DFT results

* Mg2MnF6 [P-31m], temperature: 300: r2SCAN+U (remark: without scattering by spins) largest eigenvalue of κ_lat (r2SCAN+U, phonon BTE, T = 300 K) 8.88 W/m·K, average lattice thermal conductivity of the isotopically pure crystal at 300 K (BTE, r2SCAN+U) 8.21 W/m·K, lattice thermal conductivity along the a axis at 300 K from the Boltzmann transport equation with r2SCAN+U 8.88 W/m·K, b-axis κL at 300 K from the phonon BTE with r2SCAN+U 8.88 W/m·K, κph ∥ c (300 K, BTE, r2SCAN with Hubbard U) 6.78 W/m·K
* SrBiHfO4 (001) surface [I4mm]: r²SCAN (remark: perhaps lowered by a distortion) surface formation energy 0.51 J m⁻²
* MgMoO4 [I4132], temperature: 300: Boltzmann equation in r2SCAN+U mode-averaged phonon linewidth normalized by frequency at 300 K in r2SCAN with a Hubbard U correction 3.5 %
* BaZnBr4 [Pnna]: r²SCAN formation energy per atom -1.80 eV atom⁻¹
* Mg2ZnBN3 [P63/mmc]: r²SCAN calculated minimum direct energy gap 1.27 eV
* Sc4Nb5C4N5 [P-3m1]: r²SCAN bulk modulus K 265 GPa
* CaSc2Se3 [P-3m1]: r2SCAN, from the optical spectrum intraband plasma energy ħω_p 3.04 eV
* CaPb2BiAuS5 [Cm]: HSE06 with spin-orbit coupling HSE06 overall share of conduction-band-edge spins along a single axis 77 %, valley splitting at the valence band maximum (HSE06) 75 meV, HSE06 lowest direct band gap minus fundamental band gap, both including spin–orbit coupling 0.05 eV
* CsMoBr4 [P21/c], temperature: 200: r²SCAN (remark: without scattering by spins) lattice thermal conductivity along the most conductive direction at 200 K (BTE, r2SCAN) 0.44 W/m·K, direction-averaged phonon thermal conductivity of the isotopically pure crystal at 200 K from the Boltzmann transport equation with r2SCAN 0.30 W/m·K, BTE-calculated LTC along the a axis at 200 K using r2SCAN 0.22 W/m·K, κL along b at 200 K (r2SCAN, phonon BTE) 0.44 W/m·K, κL,c(200 K) from DFT (r2SCAN) + phonon BTE 0.20 W/m·K
* Pa5Ni4In [P4/m]: r²SCAN crystal density 12.98 g/cm^3, energy above the convex hull of competing phases 13 meV atom⁻¹, E_coh per atom 5.61 eV atom⁻¹, Fermi-level density of states 0.97 per eV per atom
* La6In2B [Fm-3m], (331) surface: r²SCAN surface formation energy 0.82 J m⁻²
* TlTaS3 [Pnma]: r2SCAN+rVV10 crystal density 6.96 g/cm^3, energy above the convex hull of competing phases -36 meV atom⁻¹, E_coh per atom 4.94 eV atom⁻¹